Relaxed structures from a DFT study of these cases:
- Pt in place of one Ni atom in the top plane of the ferromagnetic Ni(100) surface
- Pt in place of one Ni atom 1.7 Å below the ferromagnetic Ni(100) surface
- Pt in place of one Ni atom 3.4 Å below the ferromagnetic Ni(100) surface
- Pt in place of one Ni atom 5.2 Å below the ferromagnetic Ni(100) surface

They can include metastable forms, forms that only their symmetry keeps from distorting, and reference structures, such as a clean host or a free molecule. Many lattices were held, and may come from another functional. Learned potentials proposed many of the starting structures, and made any amorphous part.

A slab (62 Ni and 1 Pt atoms, net moment 38.6 μB), relaxed in rev-vdW-DF2 with the first 18 atoms held:
63
Lattice="7.4071 0 0 0 7.4071 0 0 0 24" pbc="T T F"
Ni 0 0 5.5
Ni 2.469 0 5.5
Ni 4.938 0 5.5
Ni 0 2.469 5.5
Ni 2.469 2.469 5.5
Ni 4.938 2.469 5.5
Ni 0 4.938 5.5
Ni 2.469 4.938 5.5
Ni 4.938 4.938 5.5
Ni 1.234 1.234 7.246
Ni 3.704 1.234 7.246
Ni 6.173 1.234 7.246
Ni 1.234 3.704 7.246
Ni 3.704 3.704 7.246
Ni 6.173 3.704 7.246
Ni 1.234 6.173 7.246
Ni 3.704 6.173 7.246
Ni 6.173 6.173 7.246
Ni 0 0 8.999
Ni 2.469 0 8.999
Ni 4.938 0 8.998
Ni 0 2.469 8.999
Ni 2.469 2.469 8.999
Ni 4.938 2.469 8.999
Ni 0 4.938 8.999
Ni 2.469 4.938 8.999
Ni 4.938 4.938 8.999
Ni 1.235 1.234 10.748
Ni 3.704 1.235 10.747
Ni 6.173 1.235 10.748
Ni 3.704 3.704 10.748
Ni 6.173 3.704 10.748
Ni 1.235 6.173 10.748
Ni 3.704 6.172 10.747
Ni 6.173 6.172 10.748
Ni 1.235 3.704 10.75
Ni 0 0 12.497
Ni 2.47 0 12.497
Ni 4.938 0 12.494
Ni -0.001 2.468 12.498
Ni 2.47 2.468 12.498
Ni 4.938 2.468 12.497
Ni -0.001 4.939 12.498
Ni 2.47 4.939 12.498
Ni 4.938 4.939 12.497
Ni 1.235 1.236 14.254
Ni 3.696 1.243 14.255
Ni 6.181 1.243 14.255
Ni 1.235 3.704 14.258
Ni 3.702 3.704 14.253
Ni 6.175 3.704 14.253
Ni 1.235 6.171 14.254
Ni 3.696 6.164 14.255
Ni 6.181 6.164 14.255
Ni 0.044 0 15.969
Ni 2.427 0 15.969
Ni 0.005 2.473 15.955
Ni 2.465 2.473 15.955
Ni 4.939 2.513 15.969
Ni 0.005 4.934 15.955
Ni 2.465 4.934 15.955
Ni 4.939 4.895 15.969
Pt 4.939 0 16.116

A slab (62 Ni and 1 Pt atoms, net moment 38.6 μB), relaxed in rev-vdW-DF2 with the first 18 atoms held:
63
Lattice="7.4071 0 0 0 7.4071 0 0 0 24" pbc="T T F"
Ni 0 0 5.5
Ni 2.469 0 5.5
Ni 4.938 0 5.5
Ni 0 2.469 5.5
Ni 2.469 2.469 5.5
Ni 4.938 2.469 5.5
Ni 0 4.938 5.5
Ni 2.469 4.938 5.5
Ni 4.938 4.938 5.5
Ni 1.234 1.234 7.246
Ni 3.704 1.234 7.246
Ni 6.173 1.234 7.246
Ni 1.234 3.704 7.246
Ni 3.704 3.704 7.246
Ni 6.173 3.704 7.246
Ni 1.234 6.173 7.246
Ni 3.704 6.173 7.246
Ni 6.173 6.173 7.246
Ni 0 0 8.999
Ni 2.469 0 8.999
Ni 4.938 0 8.999
Ni 0 2.469 8.999
Ni 2.469 2.469 8.993
Ni 4.938 2.469 8.999
Ni 0 4.938 8.999
Ni 2.469 4.938 8.999
Ni 4.938 4.938 8.999
Ni 1.238 1.238 10.746
Ni 3.7 1.238 10.746
Ni 6.172 1.236 10.747
Ni 1.238 3.7 10.746
Ni 3.7 3.7 10.746
Ni 6.172 3.701 10.747
Ni 1.237 6.172 10.747
Ni 3.701 6.172 10.747
Ni 6.172 6.172 10.746
Ni 0.016 0.016 12.484
Ni 2.469 0.002 12.503
Ni 4.921 0.016 12.484
Ni 0.002 2.469 12.503
Ni 2.469 2.469 12.505
Ni 4.935 2.469 12.503
Ni 0.016 4.921 12.484
Ni 2.469 4.935 12.503
Ni 4.921 4.921 12.484
Ni 1.239 1.239 14.273
Ni 3.698 1.239 14.273
Ni 6.172 1.271 14.285
Ni 1.239 3.698 14.273
Ni 3.698 3.698 14.274
Ni 6.172 3.667 14.285
Ni 1.271 6.172 14.285
Ni 3.667 6.172 14.285
Pt 6.172 6.172 14.326
Ni 2.468 0.009 15.986
Ni 0.051 0.051 16.04
Ni 4.885 0.051 16.039
Ni 0.009 2.468 15.986
Ni 2.468 2.468 15.981
Ni 4.928 2.468 15.986
Ni 0.051 4.885 16.039
Ni 2.468 4.928 15.986
Ni 4.885 4.885 16.039

A slab (62 Ni and 1 Pt atoms, net moment 38.7 μB), relaxed in rev-vdW-DF2 with the first 18 atoms held:
63
Lattice="7.4071 0 0 0 7.4071 0 0 0 24" pbc="T T F"
Ni 0 0 5.5
Ni 2.469 0 5.5
Ni 4.938 0 5.5
Ni 0 2.469 5.5
Ni 2.469 2.469 5.5
Ni 4.938 2.469 5.5
Ni 0 4.938 5.5
Ni 2.469 4.938 5.5
Ni 4.938 4.938 5.5
Ni 1.234 1.234 7.246
Ni 3.704 1.234 7.246
Ni 6.173 1.234 7.246
Ni 1.234 3.704 7.246
Ni 3.704 3.704 7.246
Ni 6.173 3.704 7.246
Ni 1.234 6.173 7.246
Ni 3.704 6.173 7.246
Ni 6.173 6.173 7.246
Ni 0 0 9
Ni 2.472 0 8.998
Ni 4.935 0 8.998
Ni 0 2.472 8.998
Ni 2.473 2.473 8.998
Ni 4.934 2.473 8.998
Ni 0 4.935 8.998
Ni 2.473 4.934 8.998
Ni 4.934 4.934 8.998
Ni 1.257 1.257 10.734
Ni 6.15 1.257 10.734
Ni 1.257 6.15 10.734
Ni 6.15 6.15 10.734
Ni 3.704 1.239 10.759
Ni 1.239 3.703 10.759
Ni 3.703 3.703 10.766
Ni 6.168 3.703 10.759
Ni 3.704 6.168 10.759
Pt 0 0 12.53
Ni 2.51 0 12.533
Ni 4.897 0 12.533
Ni 0 2.51 12.533
Ni 2.474 2.474 12.532
Ni 4.933 2.474 12.532
Ni 0 4.897 12.533
Ni 2.474 4.933 12.532
Ni 4.933 4.933 12.532
Ni 3.703 1.239 14.314
Ni 1.256 1.256 14.341
Ni 6.151 1.256 14.341
Ni 1.239 3.704 14.314
Ni 3.704 3.704 14.306
Ni 6.168 3.704 14.314
Ni 1.256 6.151 14.341
Ni 3.703 6.168 14.314
Ni 6.151 6.151 14.341
Ni 0 0 16.013
Ni 2.475 0 16.014
Ni 4.932 0 16.014
Ni 0 2.475 16.014
Ni 2.476 2.476 16.017
Ni 4.931 2.476 16.017
Ni 0 4.932 16.014
Ni 2.476 4.931 16.017
Ni 4.931 4.931 16.017

A slab (62 Ni and 1 Pt atoms, net moment 38.7 μB), relaxed in rev-vdW-DF2 with the first 18 atoms held:
63
Lattice="7.4071 0 0 0 7.4071 0 0 0 24" pbc="T T F"
Ni 0 0 5.5
Ni 2.469 0 5.5
Ni 4.938 0 5.5
Ni 0 2.469 5.5
Ni 2.469 2.469 5.5
Ni 4.938 2.469 5.5
Ni 0 4.938 5.5
Ni 2.469 4.938 5.5
Ni 4.938 4.938 5.5
Ni 1.234 1.234 7.246
Ni 3.704 1.234 7.246
Ni 6.173 1.234 7.246
Ni 1.234 3.704 7.246
Ni 3.704 3.704 7.246
Ni 6.173 3.704 7.246
Ni 1.234 6.173 7.246
Ni 3.704 6.173 7.246
Ni 6.173 6.173 7.246
Ni 2.491 0.022 8.986
Ni 4.938 0.004 9.009
Ni 7.385 0.022 8.986
Ni 2.473 2.469 9.009
Ni 4.938 2.469 9.014
Ni 7.403 2.469 9.009
Ni 2.491 4.916 8.986
Ni 4.938 4.934 9.009
Ni 7.385 4.916 8.986
Ni 3.708 1.24 10.782
Ni 6.167 1.24 10.782
Ni 1.234 1.276 10.783
Ni 1.234 3.662 10.783
Ni 3.708 3.699 10.782
Ni 6.167 3.698 10.782
Pt 1.234 6.173 10.786
Ni 3.745 6.173 10.783
Ni 6.131 6.173 10.783
Ni 4.938 2.469 12.549
Ni 2.493 0.024 12.582
Ni 4.938 0.005 12.556
Ni 7.383 0.024 12.582
Ni 2.474 2.469 12.556
Ni 7.402 2.469 12.556
Ni 2.493 4.914 12.582
Ni 4.938 4.933 12.556
Ni 7.383 4.914 12.582
Ni 1.234 1.239 14.326
Ni 3.71 1.241 14.329
Ni 6.166 1.241 14.33
Ni 1.234 3.699 14.325
Ni 3.71 3.697 14.329
Ni 6.166 3.697 14.329
Ni 1.234 6.173 14.322
Ni 3.708 6.173 14.325
Ni 6.168 6.173 14.326
Ni 0 0 16.012
Ni 2.468 0 16.011
Ni 4.938 0 16.018
Ni 0 2.469 16.018
Ni 2.469 2.469 16.018
Ni 4.938 2.469 16.034
Ni 0 4.939 16.011
Ni 2.468 4.939 16.011
Ni 4.938 4.938 16.018
